* Cl dopant at the O site of amorphous In-Ga-O with cation ratio In:Ga = 1:5: HSE06 (relaxed in HSE06) (remark: a learned potential made the glass; not checked against measurements; a lower hop is often missed; one hop doesn't show how mobile it is; the sites that gave a value needn't be typical) std. dev. over sites of the minimum single-hop Cl migration energy, charge state +1 0.64 eV